Compound; Space group; Theory; Result
monoclinic MgO10P2V2; C2/m, #12; r²SCAN+U; mean atomic spin moment of vanadium including its induced spin density 1 μ_B
tetragonal barium strontium iron oxide (BaSr2Fe2O6); I4/mmm, #139; r2SCAN; mean atomic spin moment of iron including its induced spin density 4.69 μ_B
cubic calcium bismuth oxide (Ca6BiO8); Fm-3m, #225; r2SCAN; mean atomic spin moment of bismuth including its induced spin density 0.18 μ_B
monoclinic cesium copper manganese chloride (Cs2Cu2MnCl6); C2/m, #12; r²SCAN+U+rVV10; mean atomic spin moment of manganese including its induced spin density 5 μ_B
monoclinic Gd2O6S; C2/c, #15; r2SCAN; mean atomic spin moment of gadolinium including its induced spin density 7 μ_B
trigonal rubidium lithium cadmium fluoride (Rb3LiCd2F9); P-3m1, #164; r2SCAN; mean atomic spin moment of cadmium including its induced spin density 0.17 μ_B
cubic barium indium technetium oxide (Ba2InTcO6); Fm-3m, #225; r2SCAN; mean atomic spin moment of technetium including its induced spin density 1.99 μ_B
monoclinic H5NO7Se2V; P21/m, #11; r²SCAN+U; mean atomic spin moment of vanadium including its induced spin density 1 μ_B
cubic barium yttrium manganese oxide (Ba2YMnO6); Fm-3m, #225; r2SCAN; mean atomic spin moment of manganese including its induced spin density 3.83 μ_B
trigonal potassium bismuth manganese chloride (KBiMnCl6); P-31c, #163; r²SCAN+U+rVV10; mean atomic spin moment of manganese including its induced spin density 5 μ_B
tetragonal cobalt gallium selenide (CoGa2Se4); I-4, #82; r2SCAN; mean atomic spin moment of cobalt including its induced spin density 3 μ_B
tetragonal O7RaSi2V; I4/mmm, #139; r²SCAN+U; mean atomic spin moment of vanadium including its induced spin density 1 μ_B
rhombohedral AgC2FeO6; R-3, #148; r²SCAN+U; mean atomic spin moment of iron including its induced spin density 5 μ_B
triclinic C22H24N4NiO8; P-1, #2; r²SCAN+rVV10; mean atomic spin moment of nickel including its induced spin density 2 μ_B
trigonal calcium osmium oxide (CaOs2O6); P-31m, #162; r2SCAN; mean atomic spin moment of osmium including its induced spin density 2.39 μ_B
tetragonal lanthanum iron palladium silicide (LaFePdSi2); I-4m2, #119; r2SCAN; mean atomic spin moment of iron including its induced spin density 2.87 μ_B